Simulation summary

We ran r2SCAN+rVV10 on a free-standing TiO₂(110) thin film (rutile, P42/mnm, 6 cation layers) ((2×1) surface supercell, unpassivated, 2 In_Ti + 1 V_O per 38 Å², dopants in the top cation layer) (remark: this method missed its lab check) and found that its In segregation energy relative to the film centre, negative when favourable is -0.515 eV per In.
When a free-standing (0001) film of 7 cation layers cut from α (corundum, R-3c) Al2O3 (indexed on a 4.8 × 4.8 × 13.0 Å cell, 2×2 cell, bare, doped with 1 In for Al per 78 Å² cell, dopants in the second cation layer) is calculated with r2SCAN+rVV10 (remark: this method missed its lab check), the In segregation energy relative to the film centre, negative when favourable is -0.183 eV per In.
When a (101̄0) slab in vacuum with 6 cation layers cleaved from bulk wurtzite GaN (space group P6_3mc) (bare 2×1 supercell of 33 Å² with 1 In substituting for Ga, dopants in the surface cation layer) is calculated with PBEsol on r2SCAN+rVV10 geometries (remark: the same calculation in r2SCAN+rVV10 missed its lab check), the In segregation energy relative to the film centre, negative when favourable is -0.207 eV per In.